{"formula": "WC", "sg": "No. 187", "case": "freestanding 1.28 nm thick membrane with (0001) surface orientation, made, 9-atomic-layer slab, W termination on both surfaces, ordered H overlayer adsorbed on the upper one at a coverage of 6.8 atoms/nm², 300 K, current ∥ [1-100]", "xc": "RPBE on rescaled r2SCAN geometries", "remark": "not checked against measurements", "ballistic-limit G/W (chemical potential shift Δμ = -0.2 eV) [G₀/nm]": 6.61, "ballistic-limit G/W (chemical potential shift Δμ = -0.1 eV) [G₀/nm]": 6.59, "ballistic-limit G/W (chemical potential shift Δμ = +0.1 eV) [G₀/nm]": 6.81, "ballistic-limit G/W (chemical potential shift Δμ = +0.2 eV) [G₀/nm]": 6.88}
{"formula": "Cu2Al3", "sg": "No. 164", "case": "freestanding 0.82 nm thick membrane with (11-20) surface orientation, made, 4-atomic-layer film with current flowing along [0001] at 300 K", "xc": "PBEsol on rescaled r2SCAN geometries", "remark": "not checked against measurements", "ballistic Landauer conductance per width [G₀/nm]": 5.63, "ballistic conductance per unit cross-sectional area [×10¹⁵ S/m²]": 0.532, "ballistic conductance per unit area relative to bulk": 0.930, "ratio of electrical conductivity to that of the bulk for a common constant relaxation time": 0.786}
{"formula": "ZrSi2", "sg": "No. 63", "case": "freestanding 0.55 nm thick membrane with (001) surface orientation, made, 3-atomic-layer film with current flowing along [1-10] at 300 K", "xc": "RPBE on rescaled r2SCAN geometries", "remark": "not checked against measurements", "ballistic Landauer conductance per width [G₀/nm]": 3.52, "ballistic conductance per unit cross-sectional area [×10¹⁵ S/m²]": 0.493, "ballistic conductance per unit area relative to bulk": 2.13, "ratio of electrical conductivity to that of the bulk for a common constant relaxation time": 2.56}
{"formula": "HfN", "sg": "No. 225", "case": "freestanding 1.8 nm thick membrane with (100) surface orientation, made, 8-atomic-layer film with current flowing along [011] at 300 K", "xc": "RPBE on rescaled r2SCAN geometries", "remark": "not checked against measurements", "ballistic-limit G/W (chemical potential shift Δμ = -0.2 eV) [G₀/nm]": 22.2, "ballistic-limit G/W (chemical potential shift Δμ = -0.1 eV) [G₀/nm]": 22.3, "ballistic-limit G/W (chemical potential shift Δμ = +0.1 eV) [G₀/nm]": 22.6, "ballistic-limit G/W (chemical potential shift Δμ = +0.2 eV) [G₀/nm]": 23.4}